First-principles data

Cd₂PtAg in P4/mmm, #123 by LAK (remark: doubtful) -> Fermi velocity averaged over the Fermi surface 9.973 10⁵ m/s
MgPb7SSe7 in P3m1 by r2SCAN meta-GGA (remark: doubtful: the cells may differ in a second way, such as a distortion that only some of them made, so their differences needn't come from the stated change; without LO-TO splitting) -> ω_max(Γ) 250 cm⁻¹